compound	case	functional	remark	gain of s electrons in the atom's sphere (relative to the same atom without the defect)
reduced-density amorphous InGaZnO4 (ρ = 5.24 g cm⁻³)	Ga atom (with a share of the trapped electrons; neighbours O at 1.81 and 1.94 Å; H at 1.82 Å; nearest metal In at 2.61 Å; 1.72 Å from the defect) at an O vacancy holding one H (charge -1; as H on metal; the missing O was bonded to 2 Ga and 1 Zn; nearest metals Ga at 1.7 Å, Ga at 1.8 Å, Zn at 3.1 Å, Zn at 3.3 Å and In at 3.4 Å)	r2SCAN	a learned potential made the glass; metals trap two of the electrons, and in HSE06 such forms are almost never as stable as charge +1	0.14